Simulation summary

| Compound | Functional | Interface separation energy [J/m^2] | Shortest interfacial contact distance [Å] | Interfacial contact potential [eV] |
|---|---|---|---|---|
| bcc W(110) covered by Ti₂AlN(0001), lattice match 4 | r2SCAN+rVV10 | 6.04 | 2.70 | -0.0560 |